Simulation summary

According to DD-PBE0 on HSE06 geometries, the F-C pair (FO–CO) in corundum (Al2O3) (charge +1, spin 1, about C1 symmetry, nucleus: O with 4 Al at 1.86 to 1.98 Å, 2.72 Å from the atom with the most spin) (remark: the ground state is unsure) has an isotropic ¹⁷O HFCC of -12.3 MHz, an anisotropic ¹⁷O hyperfine coupling constant b (A∥ = a + 2b) of -3.23 MHz, a ¹⁷O quadrupolar coupling constant CQ of 2.22 MHz and an integrated spin magnetization in the atom's Voronoi volume of 0.039 electrons.
At the DFT-HSE06 level, Sc on Zr's site next to a vacancy of O in monoclinic ZrO2 (space group P21/c) (charge +2, spin 1/2, on the O site with 3 Zr at a mean 2.09 Å, about C1 symmetry, nucleus: O with 1 Sc at 2.17 Å and 2 Zr at 2.22 to 2.36 Å, with the most spin) shows an isotropic ¹⁷O HFCC of -44.3 MHz, an anisotropic ¹⁷O hyperfine coupling constant b (A∥ = a + 2b) of -118 MHz, a ¹⁷O quadrupolar coupling constant CQ of -13.4 MHz, a η of 0.14, an integrated spin magnetization in the atom's Voronoi volume of 0.785 electrons and a l = 0 projected spin population in the atom's PAW sphere of 0.011 electrons.
According to r2SCAN on HSE06 geometries, substitutional Y on the Hf site (YHf) in HfSiO4 (space group No. 141) (charge 0, spin 1/2, about C1 symmetry, nucleus: O with 1 Si at 1.60 Å, 1 Hf at 2.14 Å and 1 Y at 2.36 Å, 2.45 Å from the atom with the most spin) (remark: the defect's images may have set the spin's place; in a test radical the isotropic part was over 25% off the all-electron value) has an isotropic ¹⁷O HFCC of -8.09 MHz and an anisotropic ¹⁷O hyperfine coupling constant b (A∥ = a + 2b) of -14.8 MHz.
According to DFT-HSE06, the Ta-Mg pair (TaHf–MgHf) in monoclinic HfO2 (charge -2, spin 1/2, about C1 symmetry, nucleus: O with 1 Ta at 2.02 Å and 2 Hf at 2.06 to 2.11 Å, 2.02 Å from the atom with the most spin) has an isotropic ¹⁷O HFCC of 3.50 MHz, an anisotropic ¹⁷O hyperfine coupling constant b (A∥ = a + 2b) of -3.26 MHz, a ¹⁷O quadrupolar coupling constant CQ of -1.61 MHz, a η of 0.89, an integrated spin magnetization in the atom's Voronoi volume of 0.036 electrons and a spin-up minus spin-down p occupation in the atom's PAW sphere of 0.003 electrons.